Rh-Ga compound Rh3Ga (#225) / LAK / volume: 15.0 Å³/atom